crystal, space group, method, density of states within about 0.2 eV of the Fermi level [states/eV per atom]
CoZnSi₂As₂, R3m, AM05, 0.461